Computed values

MS-B86bl gives tetragonal tin telluride (SnTe) [I4/mmm] an energy of formation of -0.2 eV/atom. Measurements on SnTe (cubic, Fm-3m) find a formation enthalpy of -0.317 eV/atom.
MACE-MPA-0 (machine-learned potential) gives TiAg2Al [P4/mmm] an energy of formation of 0.0 eV/atom.
DFT (LDA) gives CoNiAlSi2 [P2/c] (remark: doubtful: it includes the strain energy of another functional's geometry) an energy of formation of -0.6 eV/atom.
MACE-MPA-0 (machine-learned potential) gives TiZnAl [P63/mmc] an energy of formation of -0.3 eV/atom.
DFT-PBEsol predicts that tetragonal ZrScTi2Ni8Al4 [I4/mmm] has an energy of formation of -0.6 eV/atom.
PET-OMat-S (machine-learned potential) gives cubic NdMg2La [Fm-3m] (remark: not the ground state) an energy of formation of -0.1 eV/atom.
DFT-HSE06 gives rhombohedral ScBiS3 [R3c] an energy of formation of -1.2 eV/atom.
DFT (LDA) gives monoclinic zinc antimonate (ZnSb2O6) [C2/m] an energy of formation of -1.4 eV/atom.
DFT-r2SCAN predicts that monoclinic MgIn2Se2Te2 [C2] has an energy of formation of -0.8 eV/atom.
PET-OMAD-S (machine-learned potential) predicts that monoclinic Na2Sn3GeTe6 [C2/m] has an energy of formation of -0.4 eV/atom.
MS0 gives trigonal ZrSnPtS6 [P3m1] (remark: doubtful: it includes the strain energy of another functional's geometry) an energy of formation of -0.8 eV/atom.
DFT-HSE06 gives triclinic LiBaYICl5 [P1] (remark: doubtful: it includes the strain energy of another functional's geometry) an energy of formation of -2.3 eV/atom.